Computed values

monoclinic YHOSe (#11) by mBEEF (remark: doubtful: it includes the strain energy of another functional's geometry) → heat of formation -2.2 eV atom⁻¹